Simulation summary

| formula | symmetry | system | method | result |
|---|---|---|---|---|
| MoPtS2Te2 | #156 | - | r2SCAN+SOC | density of states within about 0.2 eV of the Fermi energy 0.465 states/eV per atom; maximum spin magnetic moment on a single atom 2.221 μB; largest single-atom μ_orb (magnitude) 0.066 μB |
| ZrAgAl | #187 | - | hybrid DFT (HSE06) | density of states within about 0.2 eV of the Fermi energy 0.454 states/eV per atom; average Fermi velocity 4.921 10⁵ m/s; modulus of rigidity (Hill average) 64.05 GPa; VRH Young's modulus 161.9 GPa; C11 209.2 GPa; C12 67.42 GPa |
| ZrPtAl | #189 | - | DFT (LDA) | density of states within about 0.2 eV of the Fermi energy 0.452 states/eV per atom |
| Ti5Ge | #65 | - | LDA (VWN) | density of states within about 0.2 eV of the Fermi energy 1.163 states/eV per atom |
| DyCoSi | #129 | - | hybrid DFT (HSE06) | density of states within about 0.2 eV of the Fermi energy 0.270 states/eV per atom; spin polarization ratio near the Fermi energy 26.21 %; maximum spin magnetic moment on a single atom 5.116 μB |
| LaAu4 | #139 | - | DFT (r2SCAN) | density of states within about 0.2 eV of the Fermi energy 0.319 states/eV per atom; intraband plasma frequency ω_p (isotropic average) 5.286 eV; intraband plasma frequency ω_p (E ∥ ab) 5.553 eV; intraband plasma energy for polarisation parallel to the c axis 4.708 eV; direction-averaged ρλ 15.84 10⁻¹⁶ Ω m²; basal-plane ρλ 14.38 10⁻¹⁶ Ω m² |
| InB3P3As | #156 | - | r2SCAN+rVV10 | density of states within about 0.2 eV of the Fermi energy 0.179 states/eV per atom |
| CaYB4 | #191 | in the unit cell of CaScB4 | optB88-vdW | density of states within about 0.2 eV of the Fermi energy 0.273 states/eV per atom |